Computed values

Task: estimate the DFT (r2SCAN) result for orthorhombic Mn4MoC2 [Cmcm, orthorhombic].
Answer: maximum magnetic moment on an individual atom 3.98 Bohr magnetons, J_s 0.00 T, Fermi-level spin polarization magnitude 0.00 % and energy of the lowest non-ferromagnetic order relative to the ferromagnetic state -125 meV per magnetic atom

Task: estimate the r²SCAN+rVV10 result for monoclinic NiSe4 [P2/m, monoclinic] (remark: the magnetic order is undecided).
Answer: maximum magnetic moment on an individual atom 0.80 Bohr magnetons, J_s 0.00 T, Fermi-level spin polarization magnitude 0.00 % and energy of the lowest non-ferromagnetic order relative to the ferromagnetic state -2 meV per magnetic atom

Task: estimate the DFT (r2SCAN) result for orthorhombic CuPtNi4 [Amm2, orthorhombic].
Answer: maximum magnetic moment on an individual atom 0.80 Bohr magnetons, J_s 0.52 T, Fermi-level spin polarization magnitude 69 % and energy of the lowest non-ferromagnetic order relative to the ferromagnetic state 30 meV per magnetic atom

Q: What does DFT-PBEsol give for hexagonal CrMgY2C2N2 [P63/mmc, hexagonal]?
A: The maximum magnetic moment on an individual atom is 0.97 Bohr magnetons, the J_s is 0.00 T, the Fermi-level spin polarization magnitude is 0.00 % and the energy of the lowest non-ferromagnetic order relative to the ferromagnetic state is -59 meV per magnetic atom.

Q: What does DFT (r2SCAN) give for tetragonal AlMn8Ti7H2 [P4/mmm, tetragonal] (remark: the magnetic order is undecided)?
A: The maximum magnetic moment on an individual atom is 2.82 Bohr magnetons, the J_s is 0.56 T and the Fermi-level spin polarization magnitude is 46 %.

Q: What does r²SCAN+U give for triclinic Fe4MgO5 [P-1, triclinic]?
A: The maximum magnetic moment on an individual atom is 3.39 Bohr magnetons, the J_s is 0.00 T and the energy of the lowest non-ferromagnetic order relative to the ferromagnetic state is -40 meV per magnetic atom.

Q: What does r²SCAN+rVV10 give for trigonal CrMn2SbS6 [P-3m1, trigonal]?
A: The maximum magnetic moment on an individual atom is 3.37 Bohr magnetons, the J_s is 0.56 T, the Fermi-level spin polarization magnitude is 82 % and the energy of the lowest non-ferromagnetic order relative to the ferromagnetic state is 16 meV per magnetic atom.

Q: What does r²SCAN+U give for orthorhombic Mn2CoZn2LiO8 [Cmc21, orthorhombic]?
A: The maximum magnetic moment on an individual atom is 2.63 Bohr magnetons, the J_s is 0.00 T and the energy of the lowest non-ferromagnetic order relative to the ferromagnetic state is -1 meV per magnetic atom.